We ran HSE06 on r2SCAN+rVV10 geometries on an unsupported (101) nanosheet comprising 6 cationic layers of orthorhombic Pca21-ZrO₂ (spontaneous polarization along c, positive termination takes up 1 OH⁻ and negative termination 1 H⁺, both per 37 Å²) (remark: not checked against measurements; sensitive to the arrangement of H) and found that its vacuum level at the polarization's positive face minus that at its negative face is 0.03 eV and its change in ionisation energy from the bare film (from the bulk band edge, mean of both faces) is -0.33 eV.
When an unsupported (001) nanosheet comprising 6 cationic layers of orthorhombic Pca21-Hf₀.₅Zr₀.₅O₂ (polar axis c, Hf and Zr in alternate planes, at -3% biaxial strain, with 1 × (OH⁻ added on the positive face and H⁺ added on the negative face) per 25 Å² cell) is calculated with PBEsol on r2SCAN+rVV10 geometries (remark: not checked against measurements; sensitive to the arrangement of H), the vacuum level at the polarization's positive face minus that at its negative face is -0.62 eV.
We ran r2SCAN on r2SCAN+rVV10 geometries on an isolated GaN(0001) slab of 6 cation planes built from the P6_3mc wurtzite phase (clean surface) (remark: not checked against measurements; unsure, as the film's gap is nearly or fully closed in r2SCAN+rVV10) and found that its vacuum level at the polarization's positive face minus that at its negative face is -2.26 eV.
We ran LDA on r2SCAN+rVV10 geometries on a free-standing (0001) film of 2 cation layers cut from wurtzite (P63mc) ZnO (2×2 cell, with 2 × (OH⁻ added on the positive face and H⁺ added on the negative face) per 36 Å² cell) (remark: not checked against measurements; sensitive to the arrangement of H) and found that its vacuum level at the polarization's positive face minus that at its negative face is -0.91 eV.